Calculated properties

Q: What does r²SCAN give for monoclinic Cd₂N₃Ta [C2/m, No. 12] (+0.8% uniaxial strain along [100])?
A: The strain energy E_s is 0.537 meV/atom and the axial stress under uniaxial loading (tensile positive) is 1.699 GPa.

Task: estimate the GGA-PBEsol result for monoclinic C₄HfV₂W [C2/m, No. 12].
Answer: lowest zone-center optical phonon frequency (negative if imaginary) 68.27 cm⁻¹

Q: What does HSE give for cubic AgCl₆Cs₂Rh [Fm3̄m, No. 225]?
A: The E_form is -1.33 eV per atom.

Task: estimate the optB88-vdW result for hexagonal ReS₆W₂ [P6̄m2, No. 187] (remark: doubtful: it includes the strain energy of another functional's geometry).
Answer: E_form -0.83 eV per atom

Task: estimate the r²SCAN result for tetragonal O₄TiV [I4̄m2, No. 119].
Answer: E_form -2.96 eV per atom

Q: What does r2SCAN+D3(BJ) give for rhombohedral HfMoSe₆Zr [R3, No. 146] (remark: doubtful)?
A: The n at 589 nm is 3.136 and the extinction coefficient at 589 nm is 2.073.

Q: What does r²SCAN give for hcp Al [P6₃/mmc, No. 194] (-0.8% uniaxial strain along [0001])?
A: The D(E) averaged from about 0.2 eV below to about 0.2 eV above E_F is 0.390 states/eV per atom and the ⟨v_F⟩ is 14.96 10⁵ m/s.

Task: estimate the PBEsol+DMFT result for Co4Ni5Pt [Amm2].
Answer: largest lasting magnetic moment of any d shell in the paramagnetic regime 1.165 μB, largest instantaneous d-shell magnetic moment 1.724 μB and quasiparticle mass renormalisation 2.579